SevenNet-l3i5 (machine-learned potential) gives CuCa$_3$N$_2$O (P4/mmm, No. 123) (+3% uniaxial strain parallel to [001]) an average volume per atom of 15.6 Å³/atom.